Simulation summary

1. Pb3SSe2 [Immm]: PBEsol cell volume per atom 27.5 Å^3/atom
2. InAlO3 [R32]: SevenNet-0 (machine-learned potential) cell volume per atom 10.9 Å^3/atom
3. PtPdCo<sub>6</sub>Si<sub>8</sub> [R3]: MACE-MPA-0 (machine-learned potential) G<sub>Hill</sub> 84.07 GPa, Hill-averaged Young's modulus 224.3 GPa, stiffness matrix element C11 340.2 GPa, stiffness matrix element C12 166.5 GPa, stiffness matrix element C13 161.9 GPa, stiffness matrix element C33 367.4 GPa
4. TiSiN<sub>2</sub>O [Cc]: LAK (remark: doubtful: it includes the strain energy of another functional's geometry) heat of formation -1.92 eV/atom